First-principles data

ScPd2Ga4 (R-3m) (+1% uniaxial strain along [11-20]) was studied in HSE12s, where its density of states within about 0.2 eV of the Fermi level equals 0.286 states/eV per atom, its energy relative to the unstrained cell equals 0.530 meV/atom and its uniaxial stress, positive in tension equals 1.038 GPa.
VCoGe2 (P4/nmm) (+1% biaxial strain in the (001) plane) was studied in PBEsol, where its density of states within about 0.2 eV of the Fermi level equals 0.758 states/eV per atom, its energy relative to the unstrained cell equals 2.657 meV/atom and its mean in-plane stress, positive in tension equals 3.134 GPa.
Within LDA, ordered NiGe$_{0.5}$Si$_{0.5}$ (P4/nmm) (remark: doubtful) is found to have a density of states within about 0.2 eV of the Fermi level of 0.301 states/eV per atom.
Within HSE06, Li$_4$FeN$_2$ (Immm) (remark: doubtful: the run may have ended in a false, metastable or unconverged electronic or spin state) is found to have a density of states within about 0.2 eV of the Fermi level of 0.143 states/eV per atom, a spin polarisation near the Fermi level of 38.33 % and a largest spin moment on one atom of 2.812 μB.